{"compound": "amorphous Ga-Zn oxide (Ga:Zn = 5:1)", "system": "Ga atom (bonded to 4 O; 2.82 Å from the defect) at interstitial H (charge -1; as H on metal; nearest metals Ga at 1.5 Å, Ga at 2.7 Å, Ga at 2.8 Å, Ga at 3.2 Å and Zn at 3.4 Å)", "method": "r2SCAN", "remark": "not checked against measurements; a learned potential made the glass; usually not the lowest form at this charge; without the cell's charged background, about 0.2 eV higher per unit of positive charge; with the core hole its sign may differ", "initial-state gallium 1s core-electron binding energy minus its mean value in the film without defects [eV]": 0.13, "Ga 1s binding energy shift in the initial-state approximation, relative to the same atom without the defect [eV]": 0.08}
{"compound": "a-Ga-Zn-O (cation ratio Ga:Zn = 1:1)", "system": "Ga atom (bonded to 4 O; 2.77 Å from the defect) at interstitial H (charge -1; as a hydroxyl; nearest metals Ga at 2.4 Å, Ga at 2.6 Å, Zn at 2.7 Å, Ga at 2.8 Å and Ga at 2.8 Å)", "method": "r2SCAN", "remark": "not checked against measurements; a learned potential made the glass; metals trap two of the electrons; without the cell's charged background, about 0.2 eV higher per unit of positive charge; with the core hole its sign may differ", "initial-state gallium 1s core-electron binding energy minus its mean value in the film without defects [eV]": 0.08, "Ga 1s binding energy shift in the initial-state approximation, relative to the same atom without the defect [eV]": 0.01}
{"compound": "amorphous indium gallium zinc oxide with an atomic ratio of In:Ga:Zn = 3:2:1", "system": "Ga atom (bonded to 4 O and 1 H; to 5 O without the defect; 1.87 Å from the defect) at an O vacancy holding two H (charge 0; as two H on metals; the missing O was bonded to 3 In and 1 Ga; nearest metals In at 2.1 Å, Ga at 2.2 Å, In at 2.4 Å, In at 2.4 Å and Ga at 3.7 Å)", "method": "r2SCAN", "remark": "not checked against measurements; a learned potential made the glass; with the core hole its sign may differ", "initial-state gallium 1s core-electron binding energy minus its mean value in the film without defects [eV]": -0.16, "Ga 1s binding energy shift in the initial-state approximation, relative to the same atom without the defect [eV]": -0.14}
{"compound": "amorphous indium gallium zinc oxide with an atomic ratio of In:Ga:Zn = 1:4:1", "system": "Ga atom (bonded to 4 O; 3.92 Å from the defect) at an O vacancy with one H 2.5 Å away (charge +1; as H on metal; the missing O was bonded to 3 Ga; the metals nearest to the vacant site are Ga at 1.8 Å, Ga at 2.2 Å, Ga at 2.3 Å, Zn at 2.8 Å and Ga at 3.1 Å)", "method": "r2SCAN", "remark": "not checked against measurements; a learned potential made the glass; without the cell's charged background, about 0.2 eV higher per unit of positive charge; with the core hole its sign may differ", "initial-state gallium 1s core-electron binding energy minus its mean value in the film without defects [eV]": 0.07, "Ga 1s binding energy shift in the initial-state approximation, relative to the same atom without the defect [eV]": 0.09}
{"compound": "a-In-Ga-O (cation ratio In:Ga = 1:2)", "system": "Ga atom (bonded to 5 O; to 4 O without the defect; 2.63 Å from the defect) at an O vacancy (charge +2; the missing O was bonded to 3 Ga; nearest metals Ga at 1.9 Å, Ga at 2.2 Å, Ga at 2.6 Å, In at 2.8 Å and Ga at 3.1 Å)", "method": "r2SCAN", "remark": "not checked against measurements; a learned potential made the glass; includes a lasting rearrangement of the glass; without the cell's charged background, about 0.2 eV higher per unit of positive charge; with the core hole its sign may differ", "initial-state gallium 1s core-electron binding energy minus its mean value in the film without defects [eV]": 0.31, "Ga 1s binding energy shift in the initial-state approximation, relative to the same atom without the defect [eV]": 0.26}
{"compound": "Ga2O3 in the amorphous state", "system": "Ga atom (bonded to 5 O; 2.80 Å from the defect) at interstitial H (charge +1; as a hydroxyl; nearest metals Ga at 2.5 Å, Ga at 2.5 Å, Ga at 2.6 Å, Ga at 2.8 Å and Ga at 2.8 Å)", "method": "r2SCAN", "remark": "not checked against measurements; a learned potential made the glass; without the cell's charged background, about 0.2 eV higher per unit of positive charge; with the core hole its sign may differ", "initial-state gallium 1s core-electron binding energy minus its mean value in the film without defects [eV]": -0.24, "Ga 1s binding energy shift in the initial-state approximation, relative to the same atom without the defect [eV]": -0.04}
{"compound": "a-Ga-Zn-O (cation ratio Ga:Zn = 2:1)", "system": "Ga atom (bonded to 4 O; 2.56 Å from the defect) at interstitial H (charge +1; as a hydroxyl; nearest metals Ga at 2.5 Å, Ga at 2.6 Å, Ga at 2.7 Å, Zn at 2.9 Å and Ga at 2.9 Å)", "method": "r2SCAN", "remark": "not checked against measurements; a learned potential made the glass; includes a lasting rearrangement of the glass; without the cell's charged background, about 0.2 eV higher per unit of positive charge; with the core hole its sign may differ", "initial-state gallium 1s core-electron binding energy minus its mean value in the film without defects [eV]": 0.16, "Ga 1s binding energy shift in the initial-state approximation, relative to the same atom without the defect [eV]": 0.19}
{"compound": "a-Ga-Zn-O (cation ratio Ga:Zn = 1:5)", "system": "Ga atom (neighbours O at 1.82, 1.84, 1.84 and 1.85 Å; nearest metal Zn at 3.05 Å), non-defective cell, melt-quench realization 3", "method": "r2SCAN", "remark": "not checked against measurements; a learned potential made the glass", "initial-state gallium 1s core-electron binding energy minus its mean value in the film without defects [eV]": 0.17}
{"compound": "amorphous indium gallium zinc oxide with an atomic ratio of In:Ga:Zn = 2:1:1", "system": "Ga atom (bonded to 5 O; 3.96 Å from the defect) at interstitial H (charge -1; as a hydroxyl; nearest metals In at 2.4 Å, Ga at 2.5 Å, In at 2.8 Å, In at 2.8 Å and In at 3.2 Å)", "method": "r2SCAN", "remark": "not checked against measurements; a learned potential made the glass; it may ionize in a larger cell; metals trap two of the electrons, and in HSE06 such forms are almost never as stable as charge +1; includes a lasting rearrangement of the glass; without the cell's charged background, about 0.2 eV higher per unit of positive charge; with the core hole its sign may differ", "initial-state gallium 1s core-electron binding energy minus its mean value in the film without defects [eV]": -0.19, "Ga 1s binding energy shift in the initial-state approximation, relative to the same atom without the defect [eV]": 0.06}
{"compound": "a-In-Ga-O (cation ratio In:Ga = 2:1)", "system": "Ga atom (bonded to 4 O; to 5 O without the defect; 2.12 Å from the defect) at an O vacancy (charge +2; the missing O was bonded to 1 In and 2 Ga; nearest metals Ga at 2.1 Å, In at 2.2 Å, Ga at 2.6 Å, Ga at 2.8 Å and In at 3.6 Å)", "method": "r2SCAN", "remark": "not checked against measurements; a learned potential made the glass; includes a lasting rearrangement of the glass; without the cell's charged background, about 0.2 eV higher per unit of positive charge; with the core hole its sign may differ", "initial-state gallium 1s core-electron binding energy minus its mean value in the film without defects [eV]": 0.33, "Ga 1s binding energy shift in the initial-state approximation, relative to the same atom without the defect [eV]": 0.38}
{"compound": "a-In-Ga-O (cation ratio In:Ga = 1:5)", "system": "Ga atom (bonded to 4 O; 3.40 Å from the defect) at an O vacancy holding one H (charge -1; as H on metal; the missing O was bonded to 1 In and 2 Ga; nearest metals Ga at 1.6 Å, In at 1.7 Å, Ga at 2.2 Å, Ga at 3.3 Å and In at 3.4 Å)", "method": "r2SCAN", "remark": "not checked against measurements; a learned potential made the glass; metals trap two of the electrons, and in HSE06 such forms are almost never as stable as charge +1; includes a lasting rearrangement of the glass; without the cell's charged background, about 0.2 eV higher per unit of positive charge; with the core hole its sign may differ", "initial-state gallium 1s core-electron binding energy minus its mean value in the film without defects [eV]": 0.01, "Ga 1s binding energy shift in the initial-state approximation, relative to the same atom without the defect [eV]": 0.12}
{"compound": "amorphous indium gallium zinc oxide with an atomic ratio of In:Ga:Zn = 2:3:1", "system": "Ga atom (bonded to 4 O; 2.78 Å from the defect) at interstitial H (charge -1; as a hydroxyl; nearest metals Ga at 2.6 Å, Ga at 2.6 Å, Ga at 2.8 Å, Ga at 3.4 Å and Zn at 3.4 Å)", "method": "r2SCAN", "remark": "not checked against measurements; a learned potential made the glass; it may ionize in a larger cell; metals trap two of the electrons, and in HSE06 such forms are almost never as stable as charge +1; without the cell's charged background, about 0.2 eV higher per unit of positive charge; with the core hole its sign may differ", "initial-state gallium 1s core-electron binding energy minus its mean value in the film without defects [eV]": 0.06, "Ga 1s binding energy shift in the initial-state approximation, relative to the same atom without the defect [eV]": -0.08}